Computed values

SevenNet-0 (machine-learned potential) run on Pb6SSe4Te [P3m1, No. 156], under biaxial strain of -2.4% in the (0001) plane finished: volume = 29.8 Å³/atom
rVV10 run on C5F2BrI2N [P21/c] finished: mean electron mass = 1.78 m_e
r²SCAN run on CoAu7 [I4/mmm, No. 139], keeping the CoPd7 lattice finished: calculated band gap = 0.00 eV
PET-OMat-S (machine-learned potential) run on Ni3AgSn3 [Cm, No. 8] finished: energy of formation = -0.10 eV/atom
vdW-DF-cx run on HfNbPtS6 [P3m1], -3% biaxial strain in the (0001) plane finished: density of states within about 0.2 eV of the Fermi level = 0.256 states/eV per atom
PBEsol+SOC run on IrMn [P4/mmm, No. 123], under biaxial strain of +1.5% in the (001) plane finished: density of states within about 0.4 eV of the Fermi level = 0.994 states/eV per atom, largest spin moment on one atom = 2.206 μB, largest orbital moment on one atom, in size = 0.069 μB
rigid-ion Morse (force field) run on ordered Mg0.25Zn0.75O [Pmc2_1, No. 26] finished: volume = 11.7 Å³/atom
LAK run on PtCo3Ge2 [P-6m2, No. 187] (remark: doubtful: it includes the strain energy of another functional's geometry) finished: energy of formation = 0.08 eV/atom
r²SCAN run on V5MnNi4 [P4/mmm] (remark: doubtful) finished: volume = 11.9 Å³/atom
GGA-PBEsol run on Fe2ZnSi [P4/mmm, No. 123] finished: density of states within about 0.2 eV of the Fermi level = 0.901 states/eV per atom, mean Fermi velocity = 2.805 10⁵ m/s, spin polarisation near the Fermi level = -66.30 %, shear modulus (Hill average) = 105.2 GPa, Young's modulus (Hill average) = 269.6 GPa, elastic constant C11 = 302.7 GPa
HSE run on Cs2NaMnH6 [P-3m1], spins 120° spiral finished: net moment = 0.00 μB/atom
PET-OMat-S (machine-learned potential) run on AgCu2Sn4 [R-3m, No. 166] finished: lowest optical phonon at the zone centre (negative if imaginary) = 47.80 cm⁻¹